compound  space group  system  method  remark  result
rock-salt silver(I) chloride  -  +0.8% uniaxial strain along [111]  PET-OMAD-S (machine-learned potential)  -  energy relative to the unstrained cell 0.048 meV/atom; uniaxial stress, positive in tension 0.105 GPa
orthorhombic Zn3SnMgO5  Imm2  -  DFT-PBEsol  -  theoretical band gap 0.0 eV
monoclinic In2Br4ICl  Cm  on the lattice of Sc2Br4ICl  r²SCAN+rVV10  -  theoretical smallest direct gap 2.817 eV
ScAlN2  P4/mmm  +1.6% biaxial strain in the (001) plane  DFT-PBEsol  -  theoretical band gap 0.6 eV
orthorhombic CSi7  Pmm2  -  rSCAN  -  volume 17 Å³ per atom
C15 Co2Ti  -  +2% biaxial strain in the (110) plane  DFT-r2SCAN  -  lowest optical phonon at the zone centre (negative if imaginary) -48.60 cm⁻¹
monoclinic GaScSe2O6F2  Pm  -  DFT-PBEsol  -  volume 13 Å³ per atom
tetragonal MoNbTi3Si3  P4mm  -  rMS-RPBEl  doubtful: it includes the strain energy of another functional's geometry  energy of formation -0.3 eV per atom